MnFe$_{3}$In$_{4}$O$_{12}$ [No. 187], pair: Fe Mn
functional: a learned potential, in random cells that it relaxed and DFT didn't
MLIP ordering energy (MLIP-relaxed cells, no DFT relaxation): -2 meV/atom

Li$_{2}$CoNi$_{6}$Ga$_{3}$ [No. 139], pair: Co Ni
functional: a learned potential, in random cells that it relaxed and DFT didn't
MLIP ordering energy (MLIP-relaxed cells, no DFT relaxation): 1 meV/atom

Mg$_{4}$VO$_{5}$ [No. 166], pair: Mg V
functional: a learned potential, in random cells that it relaxed and DFT didn't
MLIP ordering energy (MLIP-relaxed cells, no DFT relaxation): 3 meV/atom

V$_{33}$Cr$_{3}$B$_{16}$As$_{6}$ [No. 79], pair: Cr V
functional: a learned potential, in random cells that it relaxed and DFT didn't
MLIP ordering energy (MLIP-relaxed cells, no DFT relaxation): 12 meV/atom